Computed values

crystal, symmetry, system, theory, remark, result
monoclinic Y2Ge3Si2, "C2/m, No. 12", -, r²SCAN, -, bulk modulus B 70 GPa
triclinic In2AlGaP2As2, "P1, No. 1", -, PET-OMat-S (machine-learned potential), -, volume 25.0 Å^3/atom
TiRu2MoN4, P-3m1, -, BLYP, -, electronic density of states near the Fermi level (within about 0.2 eV) 0.839 states/eV per atom
tetragonal Ga2BiSb, "P-4m2, No. 115", P-4m2 order with 33% unlike pairs, r²SCAN, -, volumetric mass density 6.418 g cm⁻³; average nearest-neighbor distance 2.696 Å; lattice parameter a 4.418 Å; length of lattice vector c 24.93 Å
ordered GeSe0.5Te0.5, -, 2D sheet, GGA-PBEsol, doubtful, EA 3.61 eV
orthorhombic KAsS3, "Immm, No. 71", -, M06-SX, -, theoretical direct band gap 2.785 eV
orthorhombic Ru3Cu4Co, "Amm2, No. 38", on the lattice of Ru3Rh4Co, DFT-LDA, -, magnetic moment per atom 0.29 μB/atom
cubic Ti3HfO, "Pm-3m, No. 221", -, DFT-LDA, -, electronic density of states near the Fermi level (within about 0.2 eV) 0.799 states/eV per atom; G_Hill 83.65 GPa; polycrystalline Young's modulus (Hill) 215.1 GPa; C11 256.4 GPa; C12 123.0 GPa; C44 97.27 GPa
C19H14F6N2, P-1, at 1 GPa, DD-RSH-CAM, -, theoretical direct band gap 4.428 eV
Y3FeGa5, P-62m, -, GGA-PBEsol, -, G_Hill 55.01 GPa; polycrystalline Young's modulus (Hill) 136.4 GPa; C11 139.1 GPa; C12 36.32 GPa; C13 74.38 GPa; C33 150.8 GPa
monoclinic Pd3Ni7, "C2/m, No. 12", -, r²SCAN, -, volume 12.0 Å^3/atom
tetragonal Fe5GaGe2, "I4/mmm, No. 139", -, GGA-PBEsol, -, frequency of the lowest Γ-point optical mode (negative values denote imaginary frequencies) 133.8 cm⁻¹